Computed values

* slab model of the monoclinic ZrO₂ (110) surface (P21/c, free-standing, 8 cation layers), with 1 × (3 O replaced by 2 N) on each face per 39 Å² cell: one-shot HSE06 on r²SCAN+rVV10 orbitals and geometries (remark: this method missed its lab check; the k-mesh can miss a band edge) ionisation energy (from the bulk band edge, mean of both faces) 6.62 eV